Calculated properties

The Y-Al pair (YZr–AlHf) in HfZrO$_{4}$ (Pc) (polar orthorhombic phase, Hf and Zr in alternate (001) planes, charge -1, spin 1/2, about C1 symmetry, nucleus: Al with 6 O at 1.91 to 2.02 Å, part of the defect, 1.93 Å from the atom with the most spin) was studied in DD-PBE0 on HSE06 geometries (remark: this charge is never the stable one), where its quadrupole coupling eQVzz/h of ²⁷Al equals 3.19 MHz and its net spin on the atom (in its Voronoi cell) equals -0.008 electrons.

Within DD-r2SCAN + one-dimensional multiphonon theory with HSE06 coupling, Co on Al's site in α-Al2O3 (R-3c) (net spin 1 μB at charge +1 and 0 μB at charge 0) (remark: a lower electronic state was found; such values missed their lab check badly, and real capture can be far faster) is found to have a direct multiphonon capture cross-section at 300 K (hole capture at charge 0) of 7.7e-17 cm².

The etch step CH3F(g) → CH3 (near the surface, with no covalent bond to it) + F (on 2 Mo) (CH3F breaking its C-F bond) on 2D MoS$_{2}$ monolayer with one top S in 16 removed (cell area 1.40 nm²) was studied in r2SCAN+rVV10 (remark: charges from the smooth valence density), where its total Bader charge of the atoms that came from the gas (at the transition state) equals -0.32 e and its total Bader charge of the atoms that came from the gas (with the products adsorbed) equals -0.69 e.

An O atom (bonded to 3 Ga at 1.84 to 1.89 Å) in amorphous gallium-zinc oxide (5:1 Ga:Zn) (no defects, quench #6) was studied in HSE06 on r2SCAN geometries (remark: such values missed their lab check; a learned potential made the glass), where its quadrupole coupling C_Q of ¹⁷O equals 6.34 MHz.

Within r2SCAN ΔSCF, a metal with a share of the trapped electrons at an O vacancy (charge 0) in amorphous In-Zn oxide (In:Zn = 1:2) (remark: not checked against measurements; a learned potential made the glass; some sites may ionize in a larger cell; some sites aren't minima in HSE06; some sites include a lasting rearrangement of the glass) is found to have a core-level In 3d binding-energy shift (relative to its element's mean in the defect-free film, mean over the 5 sites where it's bonded to 5 O) of -0.39 eV, a core-level Zn 2p binding-energy shift (relative to its element's mean in the defect-free film, mean over 23 sites where that is Zn) of 0.09 eV, a core-level Zn 2p binding-energy shift (relative to its element's mean in the defect-free film, lowest of 23 sites where that is Zn) of -0.20 eV, a core-level Zn 2p binding-energy shift (relative to its element's mean in the defect-free film, highest of 23 sites where that is Zn) of 0.65 eV, a scatter (1σ) of the core-level Zn 2p binding-energy shift (over 23 sites where that is Zn) of 0.21 eV and a core-level Zn 2p binding-energy shift (relative to its element's mean in the defect-free film, mean over the 3 sites where it's bonded to 2 O) of 0.25 eV.

Within HSE06 ΔSCF on r2SCAN+rVV10 geometries, an O atom (in C4H10O2Sb; bonded to C and Sb) of the adsorbed product of the step O-H* + Sb(OEt)3 → O-Sb(OEt)2* + EtOH on low-cristobalite SiO$_{2}$ (101) facet terminated by single silanols at 4.9/nm² (coverage = 0.61/nm2) (remark: its lab check passed, but had no case like this; the product may have lower forms; less sure, as electrons probably drifted into a level that the hole pulls down) is found to have a core-level O 1s binding energy (from the vacuum level of the adsorbate-free surface, calibrated to one measured line) of 536.81 eV and a core-level O 1s binding-energy shift (relative to the substrate's own line) of -1.14 eV.

The Ba-Ba pair (BaHf–BaHf) in baddeleyite-type HfO$_{2}$ (charge -1, spin 1/2, about C1 symmetry, nucleus: Ba with 10 O at 2.32 to 3.31 Å, part of the defect, 2.45 Å from the atom with the most spin) was studied in DFT-HSE06 (remark: this charge is never the stable one), where its quadrupole coupling eQVzz/h of ¹³⁷Ba equals -115 MHz, its field-gradient asymmetry η equals 0.64, its net spin on the atom (in its Voronoi cell) equals 0.021 electrons, its net s spin on the atom (in its PAW sphere) equals 0.001 electrons, its net p spin on the atom (in its PAW sphere) equals 0.012 electrons and its net d spin on the atom (in its PAW sphere) equals 0.011 electrons.

Within DFT-HSE06, Os replacing Zr (OsZr) in m-ZrO$_{2}$ (charge +1, spin 3/2, about C1 symmetry, nucleus: O with 1 Os at 1.90 Å and 2 Zr at 2.12 to 2.23 Å, 1.9 Å from the atom with the most spin) is found to have a principal ¹⁷O hyperfine value (smallest in size) of 5.62 MHz, a principal ¹⁷O hyperfine value (middle in size) of -8.89 MHz, a principal ¹⁷O hyperfine value (largest in size) of -12.7 MHz and a core-polarization part of the isotropic ¹⁷O hyperfine coupling of 7.48 MHz.

CH$_{2}$N* → HCN* + H* on Si-terminated Mo$_{3}$Si(110) with 17.7 Si/nm² preadsorbed (supercell area of 1.35 nm²) was studied in rev-vdW-DF2 (remark: the surface itself rearranges; the search may have missed a lower arrangement of the layer), where its C-H distance in the transition state (breaking bond) equals 1.60 Å, its magnitude of the transition state's imaginary frequency (rigid slab) equals 843 cm-1, its net Bader charge on the adsorbate in the transition state equals -1.81 e and its zero-point correction to the forward barrier equals -0.21 eV.

Within r2SCAN with a full core hole, an O atom (neighbours Zn at 1.90 Å (which has 4 O), Zn at 1.92 Å (4 O), Zn at 2.01 Å (4 O), Zn at 2.06 Å (5 O)) in amorphous indium-zinc oxide (1:3 In:Zn) (defect-free, melt-quenched sample 5, broadened by 1 eV, energy scale aligned to the experimental peak of ZnO) (remark: such values missed their lab check; a learned potential made the glass) is found to have an onset of the O K-edge absorption (where the cross-section reaches 0.25 Mb) of 532.03 eV, a centroid of the O K-edge absorption (over 528 to 548 eV) of 538.96 eV, a peak energy of the O K-edge absorption (1st of 3 peaks) of 534.4 eV, a peak energy of the O K-edge absorption (2nd of 3 peaks) of 542.1 eV and a peak energy of the O K-edge absorption (3rd of 3 peaks) of 544.6 eV.

Within CCSD(T)//ωB97X-D3(BJ), the gas-phase dissociative ionization e⁻ + ZrF3(NMe2) → ZrF2(NMe2) + F⁺ + 2 e⁻ (remark: not checked against measurements) is found to have a thermochemical threshold energy at 0 K of 24.00 eV.

Within RPBE//rev-vdW-DF2, the reaction Ir(EtCp)(cod)* → Ir(cyclo[CCH2CH2CHCHCH2CH2CH])(EtCp)* + H* on Ir(211) precovered with 7.7 NH per nm² (1.82 nm² cell, cod: 1,5-cyclooctadiene) (remark: an adsorbed state may be short-lived; the reactant is unbound in this method, so this means little) is found to have an activation barrier from the adsorbed reactant of 1.45 eV.

An O atom (bonded to 4 In at 2.10 to 2.37 Å) in non-crystalline In$_{2}$O$_{3}$ (no defects, quench #5) was studied in HSE06 on r2SCAN geometries (remark: such values missed their lab check; a learned potential made the glass), where its quadrupole coupling C_Q of ¹⁷O equals 2.03 MHz.

the decomposition of chemisorbed or physisorbed SiF2I2 to surface-bound SiFI2 and F on Si/Ti-terminated Ti5Si3(0001) was studied in RPBE//rev-vdW-DF2 (remark: the program warned about an electronic state; the barrier may be too low, as DFT didn't follow the whole path; it probably has a faster way to split), where its energy of the transition state relative to the gas-phase reactant equals -1.11 eV.

Pt substituting for Zr in amorphous ZrB$_{2}$ (site-averaged) was studied in PBEsol on r2SCAN geometries (remark: not checked against measurements; a learned potential made the glass; some hops end in hardly any well; sites were chosen for an easy hop of the host's atom), where its barrier to hop into a neighbouring Zr vacancy equals 1.19 eV.

Within harmonic transition-state theory on RPBE//rev-vdW-DF2, the decomposition of N$_{2}$O* into N$_{2}$* and O* over Rh(111) with MeCp preadsorbed at 1.9 × 10¹⁴ cm⁻² (supercell area of 1.57 nm²) (remark: the reactant is unbound in this method, so this means little) is found to have a log10 of the forward rate constant in s⁻¹ (200 °C) of 13.0, a log10 of the forward rate constant in s⁻¹ (300 °C) of 13.1 and a log10 of the forward rate constant in s⁻¹ (400 °C) of 13.1.

Within rev-vdW-DF2, TiCpCl3 adsorbed on Si/Ti-terminated C54-TiSi2(131) (axes a < b < c) (remark: this method missed its lab check on binding energies; some starts fell apart, so it may be short-lived) is found to have a harmonic free energy of adsorption at 10 Pa (200 °C) of -1.41 eV, a harmonic free energy of adsorption at 10 Pa (300 °C) of -1.12 eV and a harmonic free energy of adsorption at 10 Pa (400 °C) of -0.84 eV.

Within TASK, defect complex of Si_Al and H near the interface of amorphous Al$_{2}$O$_{3}$ on amorphous InGaZnO$_{4}$ (0.9 Å from interface 1 on the amorphous Al$_{2}$O$_{3}$ side) (remark: one site in one model; one charge is only metastable; the passivant doesn't stay bonded at the defect; the same calculation in HSE06 missed its lab check) is found to have a transition level above valence band of amorphous InGaZnO4 (+2/+1) of 5.11 eV and a transition level above valence band of amorphous InGaZnO4 (+2/0) of 2.89 eV.

Within ωB97M-V//ωB97X-D3(BJ), the reactant complex of the gas-phase addition MoO2Cl2 + SiH3N(CH3)2 → MoO(N(CH3)2)(SiH3O)Cl2 (singlet spin state) (remark: not checked against measurements) is found to have an enthalpy at 298 K relative to the separated reactants of -62.9 kJ/mol.

A Ga atom (neighbours O at 1.82, 1.86 and 1.87 Å; H at 1.59 Å; nearest metal Zn at 3.11 Å; 1.59 Å from the defect) at interstitial H (charge -1; as H on metal; nearest metals Ga at 1.6 Å, Zn at 1.8 Å, Ga at 2.8 Å, Ga at 2.9 Å and In at 3.1 Å) in amorphous multicomponent oxide with In, Ga and Zn cations in a mole ratio of 1:4:1 was studied in r2SCAN ΔSCF (remark: not checked against measurements; a learned potential made the glass; usually not the lowest form at this charge; includes a lasting rearrangement of the glass; without the cell's charged background, about 0.2 eV higher per unit of positive charge), where its core-level Ga 2p binding-energy shift (relative to its element's mean in the defect-free film) equals -0.45 eV.

Within DFT-HSE06, Sr replacing Ga (SrGa) in zinc blende GaP (F$\bar{4}$3m) is found to have a distance from the Sr atom to its nearest neighbour, P (charge +1) of 2.78 Å, a displacement of the Sr atom from the lattice site (charge +1) of 1.09 Å, a distance from the Sr atom to its nearest neighbour, P (charge 0) of 2.71 Å, a displacement of the Sr atom from the lattice site (charge 0) of 0.90 Å, a distance from the Sr atom to its nearest neighbour, P (charge -1) of 2.72 Å and a displacement of the Sr atom from the lattice site (charge -1) of 0.80 Å.

Within ωB97X-D3(BJ), the transition state of the gas-phase ligand exchange PtH(CH3)2Cp + BH3 → PtH2(CH3)Cp + BH2CH3 (singlet PES) is found to have a B-C distance (forming bond) of 2.22 Å and a B-C Mayer bond order (forming bond) of 0.28.

The reaction Si-CH3 + HBr → Si-Br + CH4 of one molecule with one Si-CH3 bond in porous organosilica glass (SiCOH) with Me/Si = 2/3 (simulation cell: Si$_{27}$C$_{18}$O$_{45}$H$_{54}$) (attack on Si bonded to 3 O and 1 C, cleaving one typical 1.84 Å bond to C that carries 3 H and 1 Si, at 110°, 111° and 111° to that bond) was studied in transition-state theory on r2SCAN+rVV10 (remark: not checked against measurements; the glass is a bond-switching model; no tunnelling or back reaction), where its log10 of the prefactor in s⁻¹ (including the zero-point term, 900 °C) equals 12.1.

Within binary-encounter-Bethe (BEB) theory on G0W0 levels//ωB97X-D3(BJ), gaseous SbCl3(thf) (name: trichloro(tetrahydrofuran)antimony) (remark: not checked against measurements) is found to have an electron energy at the peak of the ionization cross section of 70 eV.

the cleavage of the Si–Ge bond by aqueous HF$_{2}$⁻ in the Si(GeH$_{3}$)(OH)$_{2}$-GeH$_{3}$ cluster model of SiGe (explicit solvation by 6 further H2O, 1 mol dm⁻³ etchant, by an associative mechanism) was studied in r2SCAN-D4/SMD//B3LYP-D4 (remark: this method missed its lab check), where its Gibbs energy of the product complex relative to the separated reactants (25 °C) equals -81.1 kJ/mol.

Within DD-r2SCAN, Bi on Si's site next to interstitial C in diamond cubic Si (Fd-3m) (net spin 0 μB at charge +1 and 1 μB at charge 0, in a metastable form at charge 0) (remark: such values missed their lab check) is found to have a vertical emission energy if radiative (electron capture at charge +1) of 0.46 eV, a vertical photoionization energy (electron release from charge 0) of 0.71 eV, a vertical emission energy if radiative (hole capture at charge 0) of 0.44 eV and a vertical photoionization energy (hole release from charge +1) of 0.69 eV.

Within r2SCAN+rVV10//rev-vdW-DF2, the CH$_{3}$CH$_{2}$CH$_{2}$CH$_{3}$ adsorbate on the Al/Ru-terminated RuAl(110) facet (remark: the same calculation in rev-vdW-DF2 missed its lab check on binding energies; the slab's lower magnetic state isn't used) is found to have a harmonic free energy of adsorption at 10 Pa (200 °C) of 0.38 eV, a harmonic free energy of adsorption at 10 Pa (300 °C) of 0.61 eV and a harmonic free energy of adsorption at 10 Pa (400 °C) of 0.84 eV.

An O atom (bonded to 1 In and 2 Ga at 1.84 to 2.26 Å) in amorphous multicomponent oxide with In, Ga and Zn cations in a mole ratio of 2:3:1 (no defects, quench #3) was studied in HSE06 on r2SCAN geometries (remark: such values missed their lab check; a learned potential made the glass), where its quadrupole coupling C_Q of ¹⁷O equals 6.57 MHz.

Within HSE06-D3(BJ)//r2SCAN+rVV10, the reaction O-H* + Si2Cl6 → O-Si(SiCl3)Cl2* + HCl (first ligand exchange; SiCl3 = trichlorosilyl) on hydroxylated MgO(111), with 13.1 bridging OH per nm² (cell area 0.91 nm²) is found to have a calculated gap of the thin slab with its surface states (before the step) of 3.84 eV, a highest occupied level of the slab (before the step, relative to vacuum) of -4.51 eV, a lowest unoccupied level of the slab (before the step, relative to vacuum) of -0.67 eV, a calculated gap of the thin slab with its surface states (after the step, with any gaseous product gone) of 3.83 eV, a highest occupied level of the slab (after the step, with any gaseous product gone, relative to vacuum) of -6.14 eV and a lowest unoccupied level of the slab (after the step, with any gaseous product gone, relative to vacuum) of -2.31 eV.

Within LAK on r2SCAN geometries, an O atom (bonded to 1 In and 2 Ga; 2.67 Å from the defect) at an O vacancy with one H 2.3 Å away (charge -1; as H on metal; the missing O was bonded to 1 In and 3 Ga; the metals nearest to the vacant site are Ga at 1.6 Å, Ga at 1.7 Å, Ga at 2.3 Å, In at 2.7 Å and Ga at 3.3 Å) in amorphous indium-gallium oxide (1:2 In:Ga) (remark: such values missed their lab check; a learned potential made the glass; metals trap two of the electrons, and in HSE06 such forms are almost never as stable as charge +1; the sign means little, as η is near 1) is found to have a quadrupole coupling C_Q of ¹⁷O of -4.58 MHz.

Within G0W0@ωB97X-D3(BJ)//ωB97X-D3(BJ), gaseous AlMe2(dmae) (name: (2-dimethylaminoethoxo)dimethylaluminium) (remark: not checked against measurements) is found to have a binding energy of occupied level 2 (counted from the highest, with levels of like energy grouped) of 10.1 eV, a binding energy of occupied level 3 (counted from the highest, with levels of like energy grouped) of 10.2 eV, a binding energy of occupied level 4 (counted from the highest, with levels of like energy grouped) of 10.6 eV, a binding energy of occupied level 5 (counted from the highest, with levels of like energy grouped) of 12.0 eV, a binding energy of occupied level 6 (counted from the highest, with levels of like energy grouped) of 12.9 eV and a binding energy of occupied level 7 (counted from the highest, with levels of like energy grouped) of 13.2 eV.

Within DFT-PBEsol, Mo at the Rh(111)‖3C-SiC(111) coincidence interface, SiC being Si-terminated (0.75 nm² of interface per solute atom, surface cell ratio 4:3, relative rotation 30°, residual SiC strain 0.7% / 0.7%) (remark: the same calculation in r2SCAN missed its lab check; an idealized interface, with no sites tried inside the SiC; the conductor would break within itself first; includes a transfer of charge that parted faces wouldn't have) is found to have a Rice-Wang change in the work of separation per solute atom (negative if embrittling) (solute on the SiC fracture surface) of 2.38 eV.